Formula & Space group & Functional & Lattice constant a [Å] & Unit cell dimension b [Å] & Lattice parameter c [Å] \\
\hline
Au$_4$In$_7$Sb & Amm2, orthorhombic & DFT-PBEsol & 4.648 & 9.326 & 13.09 \\